Calculated properties

At the r²SCAN level, the recoil ejection of Cl from the surface of Si0.5Ge0.5(100)-(2×1), with one H on each dimer atom, then modified (H replaced by Cl: 1.6 per nm²) (kick along the outward normal to the Cl atom, which has 1 Cl-Si bond to the surface and is outermost, 1.22 nm² cell at 0 K) (remark: Bader's method divides the host's own bonds unreliably) shows an average QTAIM charge of the Si atoms directly bonded to it before the impulse of 0.93 e.